First-principles data

formula  method  activation barrier from the adsorbed reactant [eV]
Cp(ads) → cyclo[CCHCHCHCH](ads) + H(ads) on the Rh(100) surface  RPBE//rev-vdW-DF2  1.39